Q: What does DFT (r2SCAN) give for Sc4As3P in Cmmm?
A: The nearest neighbours (Sc–P) is 2.69 Å and the nearest neighbours (Sc–As) is 2.72 Å.

Q: What does DFT (r2SCAN) give for Ca2FePt2 intermetallic in Immm?
A: The nearest neighbours (Fe–Pt) is 2.55 Å and the nearest neighbours (Ca–Pt) is 3.02 Å.